DFT results

Crystal; System; Method; Remark; Mean bond length ⟨r⟩ of the stretching bonds [Å]
Si(100)-(2×1):H with one H bonded to each Si of every dimer; "band of the Si-Si stretch of Si bonded to C, two Cl and Si (mixed with the symmetric Si-Cl stretch of Cl bonded to Si; motion of the slab's own bonds; one mode per cell) at the reacting site after the step Si-H* + Si(nPr)Cl3 → Si-Si(nPr)Cl2* + HCl, 1.2 nm² cell"; GGA-PBEsol; the product may have lower forms; 2.347
α-cristobalite SiO2(101) with a single-silanol density of 4.9 nm⁻²; "band of the symmetric Si-O stretch of O bonded to two Si (mixed with the symmetric Si-C stretch of CH3 bonded to Si; rock of CH3 bonded to Si; one mode per cell) at the reacting site after the step O-H* + SiMe2(NMe2)2 → O-SiMe2(NMe2)* + HNMe2, 1.6 nm² cell"; rev-vdW-DF2; the product may have lower forms; 1.638
β-Si3N4(0001) surface terminated with 6.0 NH2 and 6.0 NH per nm²; "band of the Si-N stretch of NH2 bonded to Si (mixed with the motion of the slab's own bonds; one mode per cell) at the reacting site before the step N-MoF5* + N2H4 → N-MoF4(NHNH2)* + HF (earlier: MoF6 binds at N-H and loses F as HF; one surface proton had also moved), 1.5 nm² cell"; rev-vdW-DF2; -; 1.725
OH-covered monoclinic HfO2(-111) (2.3 terminal OH nm⁻², 2.3 bridging OH nm⁻²); band of the O-H stretch of OH bonded to two Hf (one mode per cell) at the reacting site after the step O-H* + HfBr4 → O-HfBr3* + HBr, 1.3 nm² cell; rev-vdW-DF2; the product may have lower forms; 0.974